DFT results

compound & symmetry & system & functional & remark & result \\
\hline
theta-Al2O3 & C2/m & Si on Al's site next to a vacancy of O, in its lowest form at each charge & DD-r2SCAN & not checked against measurements & lowest principal value of the elastic dipole (positive if it expands the crystal) (charge -1, Fermi level at the valence band top) -10.7 eV; middle principal value of the elastic dipole (positive if it expands the crystal) (charge -1, Fermi level at the valence band top) 0.1 eV; highest principal value of the elastic dipole (positive if it expands the crystal) (charge -1, Fermi level at the valence band top) 9.4 eV \\
o-HfO$_2$ & Pca2$_1$ & cerium incorporated on the hafnium sublattice (CeHf) & r2SCAN with HSE06 band edges & not checked against measurements & zero phonon line (hole capture at charge -1) 3.69 eV; relaxation energy (hole capture at charge -1) 0.90 eV; mean phonon energy (hole capture at charge -1) 70 meV; lower bound on the Huang Rhys factor (hole capture at charge -1) 12.9; classical barrier to nonradiative capture (hole capture at charge -1) 2.15 eV; emission width at 300 K (hole capture at charge -1) 0.63 eV \\
a shorted capacitor of tetragonal (P4mm) PbZr0.5Ti0.5O3 (001) between RuO2-ended SrRuO3(001) electrodes & - & 17 cation planes thick, ending in PbO, ordered alloy, cubic perovskite SrRuO3 strained to fit the film, abrupt single-domain model & r2SCAN+rVV10 & this method missed its lab check; sensitive to spin; includes any change in the interface's bonding & change in the electron barrier on polarization switching (pointing away from the electrode minus toward it) 1.17 eV; change in the electron barrier on polarization switching (pointing away from the electrode minus toward it, scaled to a thick film) 1.32 eV; effective screening length 0.069 Å \\
gaseous RuBr(CO)3⁺ & - & singlet, cation of: bromotricarbonylruthenium & ωB97X-D3(BJ) & - & Hirshfeld charge on the Ru atom 0.54 e; Hirshfeld charge on the Br atom -0.04 e; least positive Hirshfeld charge on one carbonyl ligand 0.16 e; most positive Hirshfeld charge on one carbonyl ligand 0.17 e \\
amorphous phase of In-Ga-Zn-O with 5:1:6 cation stoichiometry & - & Zn atom (bonded to 3 O; 2.76 Å from the defect) at an O vacancy holding two H (charge +2; as one H on metal and a hydroxyl; the missing O was bonded to 1 In and 3 Zn; nearest metals Zn at 1.8 Å, In at 2.0 Å, Zn at 2.4 Å, Zn at 2.4 Å and In at 3.6 Å) & DFT (r2SCAN) & not checked against measurements; a learned potential made the glass; includes a lasting rearrangement of the glass; without the cell's charged background, about 0.2 eV higher per unit of positive charge; with the core hole its sign may differ & initial-state Zn 1s binding-energy shift (relative to its element's mean in the defect-free film) 0.41 eV; initial-state Zn 1s binding-energy shift (relative to the same atom without the defect) -0.20 eV \\
ordered Sc$_{0.125}$Al$_{0.875}$N & Cm & lanthanum incorporated on the aluminum sublattice (LaAl), ordered compound, not a random alloy, Wyckoff site 2a, 4 × N at d$_{avg}$ = 1.91 Å & hybrid DFT (HSE06) & - & emission width at 300 K (electron capture at charge +1) 0.56 eV \\
zinc-blende GaAs & F$\bar{4}$3m & complex formed by a vacancy on the arsenic sublattice and silicon incorporated on the arsenic sublattice (VAs–SiAs), charge 0, atom: As with 4 Ga at 2.40 to 2.48 Å, 4.1 Å from the defect & HSE06 ΔSCF on r2SCAN geometries & such values missed their lab check; one k-point can split like atoms by about 0.3 eV & core-level As 3d binding-energy shift (relative to the perfect crystal) 0.20 eV \\
amorphous SiO2 with 4.1 F per nm² & - & etch step (*O)SiF3 + HF(g) → *OH + SiF4(g) (HF breaking the last Si-O back bond; once the site has reacted with 1 HF), at the Si that starts bonded to F at 1.56, F at 1.57, F at 1.57 and O at 1.61 Å, whose 1.61 Å bond breaks, 1.45 nm² cell & transition-state theory on r2SCAN+rVV10 & this method missed its lab check on barriers; one patch of a glass that a learned potential made; one site of one small amorphous model; the surface is metastable, as it has a lower form & log10 of the rate of crossing the barrier in s⁻¹ (from the gas at 1 Torr, per free site, 25 °C) -9.2; log10 of the rate of crossing the barrier in s⁻¹ (from the gas at 1 Torr, per free site, 250 °C) -4.2; log10 of the rate of crossing the barrier in s⁻¹ (from the gas at 1 Torr, per free site, 600 °C) -1.5; log10 of the rate constant of crossing the barrier in s⁻¹ (from the adsorbed state, 25 °C) -3.8; log10 of the rate constant of crossing the barrier in s⁻¹ (from the adsorbed state, 250 °C) 2.6 \\
YCoSi2 & Cmcm & r2SCAN structure, axes c < a < b & r2SCAN + Boltzmann transport with a constant mean free path & this method missed its lab check; so anisotropic that a polycrystal's value can lie far from the mean & ordinary weak-field Hall coefficient at 295 K (negative if electron-like) (field along a) 2.60 ×10⁻¹⁰ m³/C; ordinary weak-field Hall coefficient at 295 K (negative if electron-like) (field along b) 0.674 ×10⁻¹⁰ m³/C; ordinary weak-field Hall coefficient at 295 K (negative if electron-like) (field along c) 1.83 ×10⁻¹⁰ m³/C; ordinary weak-field Hall coefficient at 295 K (negative if electron-like) (averaged over directions) 1.70 ×10⁻¹⁰ m³/C \\
first transition state in the aqueous oxidation of the Si-Si bond of SiH2(OH)-SiH2PH2 (a cluster model of phosphorus-doped silicon) by peracetic acid & - & 3 further explicit waters, etchant at 1 mol/L, multistep oxidation; at this point: Si-O forms and 2 H transfers & B3LYP-D4/C-PCM & - & Si-Si distance (bond to the leaving group) 2.352 Å; magnitude of the imaginary frequency 444 cm-1; Si-O distance (forming bond) 2.113 Å; angle between the forming bond and the bond to the leaving group 88 degrees \\
Al-Ta co-doped m-HfO$_2$ (P21/c), 6.25 cat% Al and 6.25 cat% Ta & - & stress-free, Hf$_{28}$Al$_2$Ta$_2$O$_{64}$ SQS supercell, one configuration & DFT (r2SCAN) & - & mean static permittivity (at fixed strain) 18.3; lowest principal static permittivity (at fixed strain) 15.2; middle principal static permittivity (at fixed strain) 19.0; highest principal static permittivity (at fixed strain) 20.7 \\
bare Mo(110) surface & - & reaction Mo(CO)6 → Mo(CO)5* + CO* at a full inhibitor layer of C6H6 (bound by C6H6 → C6H5* + ½ H2; 2.6 per nm²), 1.54 nm² periodic slab, gas held at 10 Pa & transition-state theory on optB88-vdW//r2SCAN+rVV10 & not checked against measurements; from a constrained structure, not a true saddle; the inhibitors move aside, over an unknown barrier; the rate leaves out the wait in a deeper state, so may be far too fast; the top may be a constrained point on the way into the layer; with estimated vibrations & log10 of the rate constant of the reaction from the adsorbed state in s⁻¹ (250 °C) 4.9 \\
the gas-phase dissociation GaMe2(PH3) → GaMe(PH3) + CH3 & - & - & PBE0-D3(BJ)//ωB97X-D3(BJ) & not checked against measurements & bond dissociation energy at 0 K 1.66 eV \\
reaction RhO(chd)* → Rh(chd)* + O* on Rh(111) & - & chd: 1,3-cyclohexadiene & rev-vdW-DF2 & - & Rh-O distance in the transition state (breaking bond) 2.17 Å; magnitude of the transition state's imaginary frequency (rigid slab) 36 cm-1; net Bader charge on the adsorbate in the transition state -0.40 e; zero-point correction to the forward barrier 0.00 eV \\
polar Pca2₁ Hf$_{0.5}$Zr$_{0.5}$O$_2$ containing Zn on 6.25% of cation sites together with compensating O-site vacancies on 3.12% of O sites & - & zero stress, single Hf$_{15}$Zr$_{15}$Zn$_2$O$_{62}$ SQS, lowest-energy unconstrained switching path found, 32 f.u. reversed & HSE06 on r2SCAN+rVV10 geometries & not checked against measurements & switching barrier 23.3 meV per formula unit \\
SrZrO$_3$ perovskite & - & +1% biaxial strain in the (001) film plane, Pnma symmetry, axes of the pseudocubic cell with a ≤ b & PBEsol on r2SCAN+rVV10 geometries & not checked against measurements & mean Born effective charge of Sr along a 2.52 e; mean Born effective charge of Sr along b 2.52 e; mean Born effective charge of Sr along c 2.43 e; mean Born effective charge of Zr along a 5.91 e; mean Born effective charge of Zr along b 5.91 e; mean Born effective charge of Zr along c 6.00 e \\